{"compound": "polar orthorhombic HfO₂ with Si substituting for 6.25% of the cations", "system": "(001) film at -1% biaxial strain, one quasi-random Hf30Si2O64 cell, uniform polarization reversal with the polar and spacer layers swapping roles", "method": "PBEsol", "remark": "not checked against measurements", "switching barrier Eb [meV per formula unit]": 43.7, "energy of the polarization-reversed state with respect to the starting state, for a fixed dopant arrangement [meV per formula unit]": 0.7, "Ps along c (ΔP/2) [μC/cm2]": 45.8}
{"compound": "Co-substituted m-phase ZrO₂ (P21/c) with a Co cation fraction of 6.25% and a compensating O-vacancy fraction of 3.12%", "system": "stress-free, one quasi-random Zr30Co2O62 cell", "method": "LDA", "remark": "the gap is narrow, which makes responses unsure", "tr(ε^S)/3 (static, relative)": 19.1, "minimum principal value of the static relative permittivity tensor at fixed strain": 16.0, "second-largest principal static permittivity at constant strain": 20.0, "ε_max^S (static, largest principal value)": 21.3}